Crystal; Space group; Case; Theory; Remark; γ_surf [J m⁻²]
rhombohedral V₆ReFe₃; No. 166; (10-11) surface plane; r2SCAN; -; 2.89
hexagonal V₂MoN₃; No. 189; (10-10) surface plane; r2SCAN; -; 3.05
orthorhombic Ag₃SnGe₃SiP₆; No. 23; (1 2 1) surface plane; r2SCAN+rVV10; may be polar; 1.01
K4Zn2Sn12Ge9; P42/mmc; (201) surface; r2SCAN; may be polar; 0.67
half-Heusler MnAuSn; -; (3 1 0) surface plane; r2SCAN; -; 1.10
half-Heusler ZrCoSb; F-43m; (111) surface, no spin; r2SCAN; may be polar; 1.92
ScSbS3; R3m; (0001) surface; r2SCAN+rVV10; may be polar; 0.21
SnONH; Pnma; (100) surface; r2SCAN+rVV10; -; 1.45
cubic KBaHfWO₆; No. 216; (2 1 0) surface plane; r2SCAN+rVV10; -; 1.73
Ba2CdTe4; Pc; (212) surface; r2SCAN+rVV10; -; 0.49
HfNb4Mo; P-3m1; (01-12) surface; r2SCAN; -; 2.18
cubic W₃Ge; No. 223; (2 1 1) surface plane; r2SCAN; -; 2.44
cubic Sn₃As₄; No. 215; (2 1 1) surface plane; r2SCAN+rVV10; may be polar; 0.72
PbTh3O8; P4/nbm; (100) surface; r2SCAN; -; 1.04
trigonal HgGa₂; No. 164; (20-21) surface plane; r2SCAN+rVV10; -; 0.62
hexagonal ScBeSi; No. 194; (11-24) surface plane; r2SCAN+rVV10; -; 1.98